* V2W2SSe7 (P3m1): PBE+D3(BJ) formation energy -0.67 eV per atom
* Ag3In4Sb (Pm): GGA-PBE volume 24.1 Å^3/atom
* InS (indium monosulfide), 2D sheet, uniaxially strained by -1.2% along a shortest lattice vector: r²SCAN ionization energy 6.70 eV
* ordered InP$_{0.5}$As$_{0.5}$ (P$\bar{4}$m2), +1.5% equibiaxial strain in (001): GGA-PBE softest optical mode frequency at q = 0 (negative if unstable) 58.85 cm⁻¹
* anatase-type stannic oxide, in the unit cell of ZrO$_{2}$: PBE0 calculated E$_{g}$ 3.86 eV; vs lab value: SnO2 (phase not stated): band gap = 3.5 eV (approximate value, undoped n-type)
* hexagonal close-packed nickel, -2.4% equibiaxial strain in (11$\bar{2}$0): PW91 (remark: without LO-TO splitting) highest phonon wavenumber at q = 0 (without LO–TO splitting) 292 cm⁻¹
* Ru$_{4}$LaP$_{12}$ (Im$\bar{3}$): GGA-PBEsol formation energy -0.78 eV per atom
* La2Sb2TeSe (P21/m), at 3 GPa: HSEsol calculated E$_{g}$ 0.00 eV
* ordered WS$_{1.5}$Se$_{0.5}$ (P3m1), +0.5% equibiaxial strain in (0001): PBE+D3(BJ) E$_{strain}$ 0.789 meV atom⁻¹, mean biaxial stress (tension positive) 1.395 GPa
* Pb$_{2}$ZrTiO$_{6}$ (PZT 50/50) (P4mm), -2.4% equibiaxial strain in (001): GGA-PBEsol volume 13.5 Å^3/atom
* wurtzite aluminum antimonide: DFT-LDA VRH shear modulus G 30.06 GPa, Young's modulus E in the Hill approximation 76.65 GPa, c$_{11}$ 101.0 GPa, c$_{12}$ 38.81 GPa, c$_{13}$ 28.51 GPa; vs lab value: AlSb (F-43m): shear modulus = 32.5 GPa (isotropic average), Young's modulus = 83 GPa (polycrystal, 298 K)
* rhombohedral barium titanium oxide, +1.6% biaxial (10$\bar{1}$0) strain at constant perpendicular cell length: GGA-PBE hole conductivity effective mass (directional harmonic mean) 1.504 m_e, E$_{strain}$ 4.224 meV atom⁻¹, mean biaxial stress (tension positive) 3.275 GPa